With PBE0-D3(BJ), we obtain for the gas-phase reaction RhCp(CO)2 → Rh(CO)2 + Cp a shortest Rh–C bond distance to the departing ligand in the reactant of 2.235 Å, a longest Rh-C bond length to the leaving ligand in the reactant of 2.288 Å, a total Mayer-Wiberg bond order to the leaving ligand of 0.95, a net Bader charge on the leaving group in the reactant of -0.19 e and an electronic dissociation energy to frozen fragments of 416 kJ/mol.